tetragonal ordered Hf0.5Ti0.5N (110) surface in #123, 6.5 Å film / DFT (LDA) / density of states within about 0.2 eV of the Fermi energy: 0.436 states/eV per atom
FeNbO4 in Cmmm, under +2% of biaxial strain in the (001) plane ({001} on the underlying tetragonal axes) / DFT-PBEsol (remark: not the ground state) / lattice parameter a: 6.659 Å / unit-cell edge length b: 6.833 Å / c-axis length: 2.994 Å